* amorphous Ga2O3, O atom (bonded to 3 Ga; 3.20 Å from the defect) at interstitial H (charge -1; as H on metal; nearest metals Ga at 1.5 Å, Ga at 2.5 Å, Ga at 2.8 Å, Ga at 3.0 Å and Ga at 3.2 Å): LAK on r2SCAN geometries (remark: such values missed their lab check; a learned potential made the glass; usually not the lowest form at this charge; includes a lasting rearrangement of the glass) C_Q(¹⁷O) 4.99 MHz
* interstitial Si near the interface of HfO2/SiO2 on Si(001), 2.6 Å into the amorphous SiO2 from interface 1, the upper (001) face of Si against SiO2, bonded to 2 O at charge +2, bonded to 1 O + 2 Si at charge -2, Fermi level at the VBM of Si, against Si: r2SCAN meta-GGA (remark: one site in one model; includes a wider rearrangement of the stack; the defect moves or rebonds away from this site; not checked against measurements) defect formation energy in charge state 0 1.92 eV, defect formation energy in charge state -1 2.86 eV
* zinc-blende GaAs (F-43m), N on As's site next to Te on As's site, charge +1, atom: N with 4 Ga at 2.03 to 2.08 Å, part of the defect: r2SCAN meta-GGA net Bader charge on N in the ground state -1.34 e
* monoclinic ZrO2 (P21/c), Ta on Zr's site next to interstitial H, charge +1, spin 1/2, about C1 symmetry, nucleus: O with 1 Ta at 2.15 Å and 3 Zr at 2.18 to 2.28 Å, 2.15 Å from the atom with the most spin: DD-PBE0 on HSE06 geometries (remark: this charge is never the stable one) ¹⁷O Fermi contact term -1.09 MHz, anisotropic ¹⁷O hyperfine coupling constant b (A∥ = a + 2b) -3.18 MHz, oxygen-17 quadrupole coupling constant (QCC) 1.04 MHz, net spin within the atom's Voronoi cell 0.028 electrons
* Hf on Mo's site near the interface of amorphous HfO2 on monolayer MoS2, 3.0 Å into the monolayer MoS2 from interface 2, at a site bonded to 6 S, Fermi level at the VBM of monolayer MoS2, against hcp Hf and bcc Mo: HSE06+D3(BJ) (remark: one site in one model; a broken-symmetry spin state; a hybrid's energy for a metal is a doubtful reference; not checked against measurements) defect formation energy in charge state 0 -0.54 eV
* GaN(101̄0) slab with each top Ga terminated by a single NH₂ and each top N by a single H, F atom (no bond to the surface; accepting 3 H bonds from N) of reacted HF (split into F (with no bond to the surface) and H (on N)), coverage 1.01 per nm²: PBEsol ΔSCF on r2SCAN+rVV10 geometries (remark: its lab check passed, but had no case like this; other products may be lower) F 1s core-level binding energy (CLBE, from the surface's pre-adsorption vacuum level, aligned to one measured peak) 686.90 eV
* MgZn₃Se₄ (P4̄3m), Ir incorporated on the Mg sublattice (Ir_Mg), an ordered alloy: HSE06 hybrid DFT minimum Ir–Se interatomic distance in charge state +2 2.38 angstrom, Ir displacement from the ideal lattice site, charge state +2 0.11 angstrom, minimum Ir–Se interatomic distance in charge state +1 2.42 angstrom, Ir displacement from the ideal lattice site, charge state +1 0.01 angstrom, minimum Ir–Se interatomic distance in charge state 0 2.48 angstrom, Ir displacement from the ideal lattice site, charge state 0 0.00 angstrom
* first intermediate of Si-N bond cleavage by HF in the silicon nitride cluster model SiF₃-N(SiH₃)₂ in water, 4 further explicit waters, etchant at 1 mol/L, associative path; at this point: adduct: B3LYP-D4/C-PCM Si–N distance to the leaving group 1.730 angstrom
* monoclinic hafnium(IV) oxide, complex formed by Al incorporated on the Hf sublattice and W incorporated on the Hf sublattice (Al_Hf–W_Hf), charge 0, spin 1/2, about C1 symmetry, nucleus: Al with 6 O at 1.85 to 2.18 Å, part of the defect, 3.8 Å from the atom with the most spin: r2SCAN on HSE06 geometries ²⁷Al CQ -4.05 MHz, net spin within the atom's Voronoi cell 0.001 electrons
* pseudomorphic Pt on bare cubic TaN(100): rev-vdW-DF2 (remark: the same calculation in r2SCAN+rVV10 missed its lab check on wetting; a layer relaxed to another structure in this method; includes a change of the substrate itself; a soft, vacancy-free slab, unlike the real crystal) differential formation energy per atom of monolayer 3 (reference: unstrained bulk metal) 0.21 eV
* bimolecular oxidative-addition reaction between NiCl₂(g) and CH₃CH₂I(g) producing Ni(C₂H₅)Cl₂I(g): ωB97X-D3(BJ) Ni partial charge in the first reactant (Hirshfeld scheme) 0.41 e, internuclear distance of the reacting C–I bond in the second reactant 2.13 angstrom, C-I Mayer BO (reacting bond, reactant 2) 1.03, Hirshfeld partial charge on C at the reaction site of the second reactant -0.08 e
* hafnium zirconate (Pc), complex formed by F incorporated on the O sublattice and Ga incorporated on the Hf sublattice (F_O–Ga_Hf), polar orthorhombic phase, Hf and Zr in alternate (001) planes, charge -1, spin 1/2, on the O site with 2 Hf and 1 Zr at a mean 2.11 Å, about C1 symmetry, nucleus: Zr with 7 O at 2.01 to 2.30 Å, 3.45 Å from the atom with the most spin: PBEsol on HSE06 geometries (remark: this charge is never the stable one; the isotropic part is numerically unsure by about 3 MHz; the isotropic part lacks core polarization) ⁹¹Zr isotropic hyperfine coupling constant -3.15 MHz
* clean Si-Co-Si trilayer-terminated CoSi₂(111), N atom (bonded to H, N and C) of intact adsorbed benzotriazole, coverage 0.91 per nm²: r2SCAN ΔSCF on r2SCAN+rVV10 geometries (remark: its lab check passed, but had no case like this) N 1s BE (vs. EF, one-point calibration to experiment) 401.20 eV
* niobium monoarsenide (I4₁md), free-standing (112) nanofilm (thickness 0.68 nm), 6 atomic layers, unlike faces with the top one Nb-terminated, with 3.2 N atoms/nm² adsorbed in an ordered layer on the top face, 300 K, current along [11-1]: r2SCAN meta-GGA (remark: not checked against measurements; magnetic here, unlike the bulk, perhaps spuriously; functionals differ widely on its moments; very sensitive to the Fermi level) width-normalised Sharvin conductance GSh/W 0.785 G₀/nm, specific ballistic conductance Gb/A 0.0895 ×10¹⁵ S/m², area-normalized ballistic conductance relative to bulk 3.01, (σ/τ)/(σ/τ)_bulk at equal constant τ 1.94, majority-spin ballistic conductance fraction G_maj/(G_maj + G_min) 53 %
* the gas-phase ligand exchange Sn(CH3)4 + SiH3N(CH3)2 → Sn(N(CH3)2)(CH3)3 + SiH3CH3: transition-state theory with Eckart tunneling on ωB97M-V//ωB97X-D3(BJ) (remark: not checked against measurements) log₁₀ reaction probability per collision (100 °C, high-pressure limit) -29.8, log₁₀ reaction probability per collision (200 °C, high-pressure limit) -24.9, log₁₀ reaction probability per collision (300 °C, high-pressure limit) -21.7, log₁₀ reaction probability per collision (400 °C, high-pressure limit) -19.5
* Y₂O₃ with an amorphous structure, reaction Y-O + H2 → Y-H + H-O of one molecule with one Y-O bond, at one 2.32 Å bond picked for a low transition state, with the attacked Y bonded to 6 O, and the leaving O to 3 Y at angles of 96° and 131° to the bond: PBE0-D3(BJ) on r2SCAN+rVV10 geometries (remark: the same calculation in r2SCAN+rVV10 missed its lab check on reaction energies; a learned potential made the glass; other bonds change too; the search is unsure in glasses with a metal) reaction energy relative to the gas-phase molecule and the pristine glass (negative = exothermic) -0.02 eV
* β-Si₃N₄(0001) functionalized with 6.0 NH₂ and 6.0 NH per square nanometer, reaction Ta-N-H* + AlCl3 → Ta-N-AlCl2* + HCl (next cycle's ligand exchange; following N-H* + TaCl5 → N-TaCl4* + HCl and then N-TaCl4* + NH3 → N-TaCl3(NH2)* + HCl and then N-TaCl3(NH2)* + NH3 → N-TaCl2(NH2)2* + HCl and then N-TaCl2(NH2)2* + NH3 → N-TaCl(NH2)3* + HCl and then N-TaCl(NH2)3* + NH3 → N-Ta(NH2)4* + HCl; the grafted Ta is bonded to one NH of the surface), 1.50 nm² cell: transition-state theory on r2SCAN+rVV10 (remark: this method missed its lab check on barriers; a higher saddle may lie on the way; a lower path may exist; the products lie above the transition state) log k (k in s⁻¹) for crossing the barrier from an intermediate, 100 °C -4.0, log k (k in s⁻¹) for crossing the barrier from an intermediate, 200 °C -0.4, log k (k in s⁻¹) for crossing the barrier from an intermediate, 300 °C 1.9, log k (k in s⁻¹) for crossing the barrier from an intermediate, 400 °C 3.5
* a free-standing (100) film of 8 cation layers cut from rock salt (Fm-3m) ZnO, 2×2 cell, with 2 HF taken up on each face per 36 Å² cell: r2SCAN+rVV10 (remark: not checked against measurements; sensitive to the arrangement of H; the k-mesh can miss a band edge) Eea relative to the bulk conduction-band edge (mean of both sides) 2.74 eV
* Ni₃Sn₄ (C2/m): LAK (remark: not checked against measurements) specific Sharvin conductance, (001) plane 0.484 ×10¹⁵ S/m², specific Sharvin conductance, (100) plane 0.397 ×10¹⁵ S/m², specific Sharvin conductance, (010) plane 0.620 ×10¹⁵ S/m², specific Sharvin conductance, (110) plane 0.601 ×10¹⁵ S/m², specific Sharvin conductance, (101) plane 0.426 ×10¹⁵ S/m², specific Sharvin conductance, (011) plane 0.602 ×10¹⁵ S/m²
* amorphous In-Ga-Zn oxide (In:Ga:Zn = 5:1:6), O atom (neighbours Zn at 1.88 Å (which has 4 O), Zn at 1.95 Å (4 O), In at 2.14 Å (4 O); 2.34 Å from the defect) at an O vacancy with one H 2.6 Å away (charge -1; as H on metal; the missing O was bonded to 2 In and 2 Zn; the metals nearest to the vacant site are In at 1.6 Å, In at 1.9 Å, Zn at 2.6 Å, Zn at 2.7 Å and Zn at 2.9 Å): r2SCAN meta-GGA (remark: such values missed their lab check; a learned potential made the glass; it may ionize in a larger cell; metals trap two of the electrons, and in HSE06 such forms are almost never as stable as charge +1) C_Q(¹⁷O) 4.37 MHz, asymmetry parameter η of the electric field gradient tensor 0.32
* α-cristobalite SiO2(101) with 4.9 single silanols per nm², band of the bend of OH bonded to Si (the lower in wavenumber of 2 such; one mode per cell) at the reacting site after the step O-H* + SiMe3(NC4H8) → O-SiMe2(NC4H8)* + CH4, 1.6 nm² cell: DFT (PBEsol) (remark: not checked against measurements; the product may have lower forms; rough, from few k-points) sum of the two in-plane components of the infrared intensity per cell 7.6 km/mol
* reaction Ti(CH3)2Cp2(g) + 1/2 Si2Cl6(g) + 11/2 H2(g) → TiSi(s) + 6 C2H4(g) + 3 HCl(g): optB88-vdW//rev-vdW-DF2 (remark: this method missed its lab check, putting depositions too far uphill) reaction energy without zero-point or thermal corrections 3.48 eV, free energy change of the reaction at 200 °C, 1 bar of each gas 1.75 eV, free energy change of the reaction at 300 °C, 1 bar of each gas 1.30 eV, free energy change of the reaction at 400 °C, 1 bar of each gas 0.87 eV
* gas-phase reaction AlH(CH₃)₂ + HN(CH₃)₂ → AlH(N(CH₃)₂)(CH₃) + CH₄: PW6B95-D3(BJ)//ωB97X-D3(BJ) (remark: the same calculation in ωB97M-V missed its lab check on activation energies) activation enthalpy at 298 K relative to the separated reactants on the singlet surface 7.8 kJ mol⁻¹
* SiH₃CH₃* dissociation to SiH₂CH₃* and H* on the Co/Si-terminated CoSi(100) surface at a preadsorbed Co coverage of 20.5 nm⁻², 1.17 nm² cell: rev-vdW-DF2 (remark: this method missed its lab check on clean surfaces' barriers; only an estimate, as no saddle converged) apparent activation energy relative to the gas-phase reactant -2.13 eV, transition-state energy relative to that on the clean surface, both referenced to the gas phase -1.12 eV